DFT results

Task: estimate the r²SCAN result for BiFO3S [No. 11] (remark: doubtful).
Answer: hole mass (harmonic mean over directions) 1.703 m_e

Task: estimate the vdW-DF-cx result for a sheet of ZrSe2 (zirconium diselenide) [No. 166] (3-layer slab).
Answer: hole mass (harmonic mean over directions) 0.172 m_e

Q: What does vdW-DF3-opt1 give for LiS (lithium disulfide) [No. 69]?
A: The hole mass (harmonic mean over directions) is 0.786 m_e.

Task: estimate the EV93 result for Ag2GeS3 [No. 9].
Answer: hole mass (harmonic mean over directions) 0.668 m_e

Q: What does TPSS give for HgSe2Te [No. 12]?
A: The hole mass (harmonic mean over directions) is 0.457 m_e.

Q: What does rVV10 give for a sheet of PSYZn [No. 166] (2-layer slab)?
A: The hole mass (harmonic mean over directions) is 0.220 m_e.

Task: estimate the r2SCAN+D4 result for In2Sb4Te9 [No. 8] (remark: doubtful: the gap is so narrow that the bands may be inverted).
Answer: hole mass (harmonic mean over directions) 0.307 m_e

Task: estimate the GGA-PBEsol result for Ba2Se3S [P1].
Answer: hole mass (harmonic mean over directions) 1.117 m_e, shear modulus (Hill average) 12.93 GPa, Young's modulus (Hill average) 34.71 GPa, highest zone-centre vibration of the computed cell 333.1 cm⁻¹, energy of mixing from BaS2 and BaSe2 in the C2/c structure 11.50 meV/atom and Poisson's ratio (Hill average) 0.342